Calculated properties

HSE06 + one-dimensional multiphonon theory run on 4H-SiC (P63mc, #186), Ni_i, total magnetization (μB): 2 for q = +2, 1 for q = +1, metastable minimum for q = +1 (remark: such values missed their lab check badly, and real capture can be far faster) finished: direct multiphonon capture cross-section at 300 K (hole capture at charge +1) = 5.3e-17 cm², direct multiphonon capture cross-section at 150 K (hole capture at charge +1) = 1.1e-17 cm², direct multiphonon capture cross-section at 450 K (hole capture at charge +1) = 1e-16 cm², direct multiphonon capture coefficient at 300 K (hole capture at charge +1) = 4.9e-10 cm³/s, activation energy of the capture cross-section near 300 K (hole capture at charge +1) = 0.05 eV
r2SCAN + one-dimensional multiphonon theory with HSE06 coupling run on InGaZnO4 (P2/m, #10), Ag_Ga, no cation disorder, net spin moment per supercell 1 μB in charge state -1 and 0 μB in charge state -2 (remark: one charge would lose its carrier to a band; from an extrapolated curve; other routes probably dominate; depends on where the coupling is taken; such values missed their lab check badly, and real capture can be far faster) finished: direct multiphonon capture cross-section at 300 K (hole capture at charge -2) = 9.3e-16 cm²
r2SCAN + one-dimensional multiphonon theory with HSE06 coupling run on monoclinic HfO2 (P21/c, #14), F_i, total magnetization (μB): 1 for q = 0, 0 for q = -1, metastable minimum for q = -1 (remark: the host also self-traps holes; from an extrapolated curve; such values missed their lab check badly, and real capture can be far faster) finished: direct multiphonon capture cross-section at 300 K (hole capture at charge -1) = 7.9e-15 cm²
DD-r2SCAN + one-dimensional multiphonon theory with HSE06 coupling run on beta-Si3N4, Mg_Si–V_N center, N site with 3 Si ligands, mean bond length 1.73 Å, net spin moment 0 μB when the charge is +1 and 1 μB when it is 0 (remark: one charge is never the lowest (negative U); from an extrapolated curve; other routes probably dominate; such values missed their lab check badly, and real capture can be far faster) finished: direct multiphonon capture cross-section at 300 K (hole capture at charge 0) = 1e-16 cm²
HISS + one-dimensional multiphonon theory with HSE06 coupling run on beta-Ga2O3 (C2/m), vacancy of O next to interstitial H, on the O site with 3 Ga neighbours at a mean 1.91 Å, net spin 1 μB at charge +2 and 0 μB at charge +1, in a metastable form at charge +2 (remark: one charge is never the lowest (negative U); the pair isn't bound at some charges; the host also self-traps holes; the repulsion is overstated; such values missed their lab check badly, and real capture can be far faster) finished: direct multiphonon capture cross-section at 300 K (hole capture at charge +1) = 1.4e-21 cm²
HSE06 + one-dimensional multiphonon theory run on diamond cubic Si (Fd-3m, #227), Al_Si–Au_Si center, net magnetization 2 μB (q = 0), 1 μB (q = -1) (remark: the spin is unsure; from an extrapolated curve; other routes probably dominate; such values missed their lab check badly, and real capture can be far faster) finished: direct multiphonon capture cross-section at 300 K (electron capture at charge 0) = 6.1e-21 cm², direct multiphonon capture cross-section at 150 K (electron capture at charge 0) = 1.9e-23 cm², direct multiphonon capture cross-section at 450 K (electron capture at charge 0) = 1e-19 cm², direct multiphonon capture coefficient at 300 K (electron capture at charge 0) = 1.3e-13 cm³/s, activation energy of the capture cross-section near 300 K (electron capture at charge 0) = 0.20 eV, direct multiphonon capture cross-section at 300 K (hole capture at charge -1) = 3.8e-18 cm²
DD-r2SCAN + one-dimensional multiphonon theory with HSE06 coupling run on wurtzite GaN (P63mc, #186), Ir_i, net magnetization 1 μB (q = +2), 0 μB (q = +1) (remark: one charge is never the lowest (negative U); other routes probably dominate; depends on where the coupling is taken; such values missed their lab check badly, and real capture can be far faster) finished: direct multiphonon capture cross-section at 300 K (hole capture at charge +1) = 9.8e-21 cm²